First-principles data

With GGA-PBE, we obtain for an AlAs2B(110) slab in C2/m, monoclinic (3.5 Å thick layer) an electron affinity of 4.6 eV.